crystal	space group	theory	formation energy per atom [eV atom⁻¹]
trigonal ZrAg2Br6	P-31m, trigonal	r2SCAN+rVV10	-1.1